Relaxed structures from a DFT study of Be on In's site at the P core of the perfect 60° dislocation in InP (F-43m)

They can include metastable forms and reference structures, such as a clean host or a free molecule. Learned potentials proposed many of the starting structures, and made any amorphous part.

The host after the guest has left (288 In and 288 P atoms), relaxed in r2SCAN:
576
Lattice="19.6787 -20.5315 -0.9592 23.5939 20.5315 0.4259 0 0 16.707" pbc="T T T"
P 25.762 -0.47 -0.333
P 23.934 -3.846 -0.05
In 19.049 -2.974 -0.055
In 26.345 -2.989 -0.046
P 21.712 -7.255 0.131
P 29.09 -7.189 0.145
In 24.117 -6.407 0.099
P 16.707 -3.873 0.053
P 31.575 -3.567 0.098
P 21.518 -17.535 0.206
In 23.977 -16.66 0.196
P 24.139 -14.092 0.222
In 26.585 -13.261 0.228
P 26.644 -10.672 0.196
In 21.779 -9.816 0.202
In 29.077 -9.803 0.223
In 16.907 -6.414 0.212
In 31.516 -6.224 0.198
P 11.341 -0.615 0.159
In 16.812 -16.685 0.266
P 16.954 -14.132 0.334
In 19.347 -13.241 0.26
P 19.38 -10.685 0.262
In 14.634 -9.881 0.38
P 14.569 -7.36 0.371
In 34.202 -2.891 0.411
P 12.246 -10.718 0.532
In 9.828 -6.589 0.65
In 12.038 -3.043 0.553
P 42.141 -0.469 0.582
In 37.473 0.435 0.614
P 35 -0.415 0.695
P 7.414 -7.327 0.762
P 9.771 -4.098 0.811
P 38.005 2.955 0.767
In 5.335 -2.936 0.91
In 33.451 4.063 0.94
In 35.859 7.299 0.886
P 33.442 6.568 1
P 6.014 -0.454 1.106
In 8.556 0.341 1.102
In 1.322 0.463 1.101
P 31.093 3.181 1.067
In 31.019 10.689 1.103
P 9.203 2.87 1.183
In 28.662 7.354 1.174
P 28.621 9.878 1.205
In 11.774 3.595 1.289
P 11.773 6.247 1.27
P 26.313 6.423 1.305
In 14.186 7.209 1.328
P 14.207 9.826 1.264
P 21.484 9.812 1.343
In 16.643 10.672 1.329
In 23.882 10.69 1.306
P 23.945 13.246 1.342
P 16.724 13.256 1.33
In 26.338 14.148 1.291
In 26.448 3.879 1.359
P 19.115 6.39 1.387
In 21.519 7.25 1.372
In 19.17 14.092 1.368
P 19.398 16.655 1.435
P 26.526 16.696 1.382
In 21.857 17.544 1.436
P 16.856 2.954 1.456
P 24.108 2.96 1.473
In 19.261 3.825 1.481
P 14.908 -0.518 1.587
P 22.165 -0.462 1.737
P 29.321 -0.42 1.721
In 17.262 0.395 1.653
In 24.527 0.427 1.721
In 22.663 -2.989 2.013
In 31.423 0.858 2.026
P 20.281 -3.848 2.054
P 27.68 -3.803 2.078
In 15.488 -2.997 2.122
In 30.12 -2.894 2.125
P 25.375 -7.244 2.198
In 20.487 -6.399 2.213
In 27.796 -6.381 2.216
P 17.939 -17.573 2.346
In 20.358 -16.66 2.299
P 20.525 -14.101 2.343
In 22.941 -13.232 2.31
P 22.992 -10.666 2.292
P 30.277 -10.72 2.325
In 25.413 -9.818 2.276
P 18.109 -7.274 2.301
P 32.729 -7.16 2.31
In 15.81 -13.242 2.433
In 18.189 -9.821 2.354
P 15.811 -10.706 2.471
In 13.402 -6.568 2.483
In 35.201 -6.388 2.456
P 13.267 -4.075 2.514
P 35.389 -3.809 2.507
In 11.046 -9.915 2.634
In 37.907 -2.993 2.567
P 11.022 -7.41 2.705
P 38.564 -0.486 2.696
In 41.018 0.43 2.675
In 34.049 0.681 2.825
In 6.273 -6.455 2.866
In 8.708 -3.178 2.921
In 36.953 3.919 2.869
P 6.321 -3.921 2.991
P 34.56 3.162 3.006
P 37.015 6.445 2.96
In 32.259 7.37 3.104
P 2.456 -0.43 3.186
In 4.932 0.46 3.208
P 5.482 2.992 3.243
In 29.917 4.046 3.168
P 29.868 6.553 3.249
P 32.216 9.88 3.175
P 11.58 -1.126 3.257
P 9.458 -0.732 3.253
In 7.994 3.789 3.262
P 8.105 6.378 3.282
In 10.565 7.192 3.336
In 13.004 10.747 3.336
In 27.441 10.721 3.306
P 13.124 2.887 3.443
P 15.453 6.376 3.434
In 25.113 7.279 3.397
P 17.862 9.813 3.423
P 25.064 9.827 3.388
In 20.283 10.667 3.433
P 27.47 13.256 3.368
In 22.779 14.112 3.44
P 27.646 3.01 3.453
In 15.569 3.791 3.518
In 22.896 3.841 3.549
P 22.735 6.395 3.463
In 17.877 7.237 3.467
P 20.362 13.232 3.453
P 23.007 16.669 3.516
In 25.43 17.589 3.488
In 13.585 0.358 3.613
P 20.517 2.967 3.587
P 18.552 -0.457 3.784
P 25.761 -0.471 3.844
In 20.921 0.425 3.792
In 28.077 0.499 3.771
P 23.934 -3.847 4.126
In 19.057 -2.974 4.128
In 26.344 -2.989 4.13
P 16.715 -3.877 4.224
P 21.712 -7.255 4.307
P 29.09 -7.187 4.322
In 24.117 -6.408 4.275
P 31.575 -3.566 4.275
P 21.518 -17.533 4.382
In 16.811 -16.683 4.443
In 23.976 -16.657 4.372
P 24.139 -14.089 4.398
In 26.584 -13.256 4.403
In 19.346 -13.24 4.437
P 19.379 -10.684 4.438
P 26.643 -10.669 4.371
In 21.778 -9.815 4.378
In 29.077 -9.8 4.4
In 16.907 -6.417 4.39
In 31.517 -6.223 4.375
P 16.953 -14.131 4.512
In 14.632 -9.869 4.58
P 14.564 -7.346 4.593
In 12.044 -3.193 4.611
In 34.201 -2.891 4.588
P 12.246 -10.716 4.707
In 9.821 -6.636 4.811
P 42.141 -0.467 4.756
In 37.471 0.436 4.79
P 7.403 -7.343 4.934
P 34.999 -0.415 4.872
P 38.004 2.956 4.944
P 9.758 -4.149 4.968
In 5.356 -2.927 5.107
In 33.451 4.064 5.117
In 35.86 7.301 5.064
P 31.093 3.182 5.244
P 33.443 6.569 5.177
P 6.093 -0.442 5.293
In 8.632 0.415 5.34
In 1.321 0.465 5.273
In 31.013 10.675 5.28
P 9.231 2.928 5.373
In 28.66 7.348 5.352
P 14.21 9.835 5.441
P 28.615 9.871 5.382
In 11.8 3.669 5.507
In 26.448 3.877 5.536
P 11.775 6.292 5.452
P 26.311 6.42 5.482
In 14.199 7.223 5.508
In 21.522 7.253 5.55
P 21.487 9.814 5.52
In 16.648 10.677 5.506
In 23.885 10.693 5.484
P 16.726 13.26 5.507
P 23.951 13.25 5.521
In 19.173 14.094 5.544
In 26.345 14.154 5.471
P 16.863 2.96 5.637
P 24.108 2.958 5.65
P 19.118 6.393 5.565
P 19.399 16.657 5.611
P 26.542 16.705 5.569
In 21.858 17.546 5.611
P 14.932 -0.537 5.722
In 19.271 3.828 5.658
In 17.283 0.411 5.83
P 22.167 -0.464 5.915
P 29.321 -0.419 5.898
In 24.529 0.427 5.898
P 20.286 -3.851 6.234
In 22.667 -2.99 6.192
In 31.423 0.858 6.201
P 27.68 -3.802 6.255
In 15.496 -3.017 6.288
In 30.12 -2.894 6.302
P 25.374 -7.242 6.375
In 20.49 -6.402 6.391
In 27.796 -6.38 6.393
P 17.938 -17.572 6.523
In 20.357 -16.658 6.474
P 20.524 -14.099 6.519
In 22.941 -13.23 6.487
P 22.992 -10.665 6.468
P 30.277 -10.712 6.505
In 18.192 -9.822 6.532
In 25.413 -9.816 6.453
P 18.112 -7.275 6.478
P 32.73 -7.157 6.487
In 15.811 -13.244 6.614
In 35.202 -6.386 6.633
P 15.815 -10.708 6.657
In 13.364 -6.491 6.682
P 13.216 -3.966 6.702
P 35.389 -3.808 6.683
In 37.907 -2.992 6.743
In 11.053 -9.914 6.813
In 41.015 0.432 6.848
P 11.015 -7.407 6.884
P 38.562 -0.485 6.872
In 6.287 -6.442 7.042
In 34.048 0.682 7.002
In 36.952 3.92 7.046
In 8.778 -3.183 7.094
P 37.015 6.445 7.138
P 6.373 -3.905 7.173
P 34.559 3.162 7.184
In 29.918 4.047 7.346
In 32.261 7.373 7.282
P 9.581 -0.746 7.423
P 2.46 -0.428 7.351
In 4.938 0.462 7.371
P 5.484 2.997 7.417
P 29.87 6.555 7.426
P 32.22 9.884 7.352
In 7.99 3.812 7.455
P 8.104 6.394 7.461
In 10.565 7.204 7.53
In 27.446 10.726 7.483
In 13.005 10.75 7.515
P 27.482 13.264 7.545
P 13.148 2.852 7.598
P 27.647 3.011 7.63
P 15.456 6.378 7.613
P 22.737 6.396 7.641
In 17.879 7.239 7.645
In 25.115 7.281 7.574
P 17.863 9.814 7.6
P 25.068 9.831 7.565
In 20.284 10.668 7.61
P 20.363 13.233 7.63
In 22.78 14.113 7.617
In 13.613 0.275 7.713
In 15.565 3.792 7.696
In 22.898 3.841 7.727
P 23.006 16.669 7.692
In 25.426 17.592 7.665
P 20.519 2.967 7.766
In 28.079 0.5 7.949
P 18.549 -0.457 7.963
P 25.763 -0.471 8.021
In 20.921 0.424 7.968
P 23.935 -3.847 8.305
In 19.051 -2.977 8.3
In 26.346 -2.989 8.308
P 16.707 -3.878 8.402
In 23.975 -16.655 8.546
P 26.643 -10.663 8.55
P 21.714 -7.256 8.486
P 29.09 -7.184 8.5
In 24.118 -6.408 8.453
P 31.575 -3.565 8.452
P 21.518 -17.533 8.555
In 16.811 -16.684 8.621
P 24.138 -14.088 8.573
In 19.347 -13.24 8.615
In 26.581 -13.249 8.584
P 19.381 -10.684 8.617
In 21.78 -9.816 8.557
In 29.077 -9.797 8.581
In 16.908 -6.418 8.566
In 31.517 -6.222 8.552
P 11.451 -0.644 8.602
P 16.954 -14.131 8.692
In 14.626 -9.85 8.751
P 14.552 -7.321 8.762
In 12.068 -3.1 8.822
In 34.201 -2.89 8.765
P 12.247 -10.714 8.887
P 42.139 -0.468 8.926
In 9.828 -6.622 8.991
P 34.999 -0.414 9.049
In 37.471 0.437 8.968
P 7.411 -7.332 9.113
P 38.004 2.957 9.122
P 9.804 -4.133 9.153
In 35.862 7.302 9.242
In 5.352 -2.934 9.277
In 33.452 4.066 9.295
In 1.318 0.467 9.438
P 31.094 3.182 9.422
P 33.444 6.571 9.354
P 6.047 -0.449 9.47
In 8.58 0.39 9.463
P 9.218 2.904 9.538
In 28.662 7.353 9.528
In 31.018 10.684 9.456
P 11.775 6.261 9.623
P 14.208 9.83 9.618
P 28.62 9.876 9.559
In 26.344 14.151 9.647
In 11.799 3.615 9.658
In 26.449 3.879 9.713
P 19.118 6.392 9.743
P 26.313 6.423 9.658
In 14.19 7.214 9.685
In 21.522 7.252 9.727
P 21.487 9.814 9.697
In 16.645 10.674 9.683
In 23.885 10.693 9.661
P 23.95 13.249 9.697
P 16.724 13.258 9.683
In 19.171 14.093 9.721
P 26.539 16.701 9.741
P 16.863 2.96 9.814
P 24.109 2.959 9.828
In 19.269 3.828 9.836
P 19.397 16.655 9.786
In 21.855 17.545 9.786
P 14.94 -0.545 9.894
In 17.282 0.412 10.014
P 22.165 -0.463 10.092
P 29.322 -0.418 10.075
In 24.528 0.427 10.075
P 20.28 -3.849 10.41
P 27.681 -3.801 10.433
In 22.662 -2.99 10.367
In 31.424 0.86 10.382
In 15.504 -3.013 10.481
In 30.121 -2.893 10.479
P 22.994 -10.666 10.646
In 25.414 -9.817 10.633
P 25.376 -7.242 10.553
In 20.487 -6.401 10.567
In 27.797 -6.379 10.572
P 17.941 -17.576 10.697
In 20.359 -16.66 10.65
P 20.526 -14.102 10.696
In 22.943 -13.232 10.664
P 30.277 -10.722 10.68
In 18.19 -9.82 10.709
P 18.108 -7.273 10.656
P 32.728 -7.16 10.664
In 15.808 -13.234 10.789
P 15.808 -10.696 10.83
In 35.201 -6.388 10.809
In 13.365 -6.482 10.866
P 13.223 -3.962 10.893
P 35.388 -3.81 10.86
In 37.905 -2.993 10.919
In 11.053 -9.91 10.992
P 38.564 -0.488 11.047
In 41.018 0.428 11.022
P 11.017 -7.403 11.063
In 6.285 -6.443 11.221
In 34.05 0.683 11.181
In 36.953 3.922 11.224
P 6.37 -3.908 11.344
In 8.772 -3.175 11.266
P 37.015 6.449 11.317
P 34.56 3.164 11.361
P 2.432 -0.429 11.525
In 4.897 0.467 11.541
In 29.918 4.049 11.522
In 32.262 7.375 11.458
P 32.221 9.887 11.529
P 9.532 -0.733 11.575
P 5.478 2.995 11.591
In 7.988 3.803 11.621
P 8.103 6.388 11.633
P 29.871 6.557 11.603
In 10.568 7.189 11.699
P 25.069 9.83 11.742
In 13.003 10.747 11.691
In 27.446 10.726 11.66
P 27.48 13.263 11.722
P 13.14 2.842 11.768
P 27.648 3.012 11.807
P 15.452 6.372 11.788
P 22.737 6.396 11.818
In 17.874 7.235 11.822
In 25.115 7.281 11.751
P 17.861 9.811 11.776
In 20.281 10.666 11.787
P 20.361 13.231 11.806
In 22.777 14.111 11.793
In 25.422 17.588 11.838
In 13.563 0.26 11.858
P 20.519 2.968 11.943
In 15.556 3.784 11.871
In 22.897 3.842 11.904
P 23.001 16.668 11.867
P 18.55 -0.455 12.142
In 20.921 0.425 12.147
In 28.078 0.501 12.125
P 25.762 -0.47 12.198
P 23.934 -3.846 12.48
In 19.05 -2.975 12.48
In 26.344 -2.988 12.484
In 24.118 -6.407 12.629
P 16.708 -3.877 12.591
P 31.576 -3.567 12.629
P 21.517 -17.535 12.733
In 23.975 -16.659 12.723
P 26.644 -10.671 12.727
In 21.78 -9.817 12.733
P 21.714 -7.256 12.66
P 29.091 -7.189 12.676
In 16.905 -6.416 12.746
In 31.517 -6.224 12.729
In 16.814 -16.688 12.794
P 24.139 -14.091 12.752
In 26.585 -13.259 12.762
In 19.349 -13.242 12.791
P 19.382 -10.685 12.792
In 29.078 -9.804 12.756
P 11.395 -0.636 12.766
P 16.957 -14.136 12.86
In 14.623 -9.842 12.929
P 14.548 -7.313 12.946
In 34.202 -2.892 12.942
In 12.059 -3.084 13.009
P 12.244 -10.707 13.068
P 42.133 -0.47 13.107
In 37.475 0.435 13.144
In 9.825 -6.62 13.17
P 35.003 -0.416 13.225
P 7.409 -7.334 13.291
P 9.797 -4.134 13.323
P 38.006 2.954 13.297
In 5.343 -2.938 13.448
In 35.861 7.308 13.421
In 33.452 4.068 13.472
P 33.444 6.573 13.531
P 5.996 -0.447 13.635
In 8.512 0.385 13.601
In 1.31 0.466 13.621
P 31.094 3.184 13.598
In 31.018 10.684 13.634
P 9.204 2.893 13.707
In 28.662 7.353 13.705
P 28.62 9.875 13.736
In 11.788 3.598 13.829
P 11.772 6.25 13.799
P 26.313 6.423 13.835
P 14.206 9.826 13.794
In 23.883 10.691 13.837
In 26.341 14.149 13.823
In 26.448 3.879 13.89
P 19.116 6.39 13.919
In 14.185 7.209 13.859
In 21.519 7.251 13.903
P 21.485 9.812 13.874
In 16.643 10.672 13.859
P 23.947 13.247 13.873
P 16.722 13.256 13.86
In 19.169 14.092 13.897
P 26.532 16.697 13.915
P 16.857 2.957 13.99
P 24.108 2.96 14.005
In 19.263 3.825 14.012
P 19.395 16.654 13.963
In 21.852 17.544 13.962
P 14.92 -0.544 14.063
In 17.263 0.405 14.185
P 22.166 -0.462 14.269
P 29.322 -0.418 14.251
In 24.528 0.428 14.252
In 22.664 -2.988 14.544
P 20.284 -3.849 14.585
P 27.68 -3.803 14.608
In 31.424 0.86 14.553
P 25.375 -7.244 14.729
In 20.489 -6.4 14.742
In 27.796 -6.38 14.747
In 15.48 -3.008 14.658
In 30.12 -2.893 14.655
In 20.359 -16.662 14.829
In 22.942 -13.233 14.841
P 22.992 -10.667 14.823
In 25.413 -9.819 14.808
P 18.112 -7.274 14.831
P 32.729 -7.162 14.841
P 17.94 -17.574 14.876
P 20.526 -14.103 14.874
P 30.277 -10.727 14.857
In 18.193 -9.821 14.884
In 15.813 -13.25 14.958
P 15.819 -10.715 14.989
In 13.355 -6.452 15.044
In 35.201 -6.389 14.986
P 35.389 -3.81 15.037
P 13.196 -3.934 15.1
In 37.907 -2.994 15.098
In 11.052 -9.897 15.173
P 11.012 -7.389 15.249
P 38.566 -0.488 15.227
In 41.02 0.428 15.205
In 6.283 -6.443 15.398
In 8.765 -3.169 15.43
In 34.05 0.681 15.354
In 36.953 3.918 15.399
P 6.364 -3.91 15.516
P 34.56 3.162 15.536
P 37.016 6.444 15.49
In 32.262 7.378 15.636
P 9.474 -0.715 15.698
P 2.429 -0.431 15.707
In 4.895 0.464 15.73
In 29.918 4.05 15.699
P 32.222 9.889 15.707
P 5.475 2.99 15.77
In 7.989 3.785 15.797
P 8.105 6.374 15.813
P 29.871 6.558 15.78
In 27.445 10.725 15.837
P 13.14 2.841 15.947
In 10.568 7.182 15.873
In 25.114 7.28 15.927
P 25.067 9.829 15.918
In 13.003 10.744 15.867
P 27.479 13.261 15.899
P 27.648 3.012 15.983
In 15.552 3.788 16.047
P 15.452 6.375 15.963
P 22.736 6.395 15.994
In 17.874 7.236 15.997
P 17.86 9.812 15.953
In 20.28 10.666 15.963
P 20.359 13.231 15.982
In 22.775 14.11 15.969
P 22.997 16.667 16.043
In 25.416 17.587 16.013
In 13.571 0.256 16.057
P 20.516 2.968 16.119
In 22.895 3.841 16.08
P 18.546 -0.455 16.313
In 20.917 0.425 16.322
In 28.079 0.501 16.302
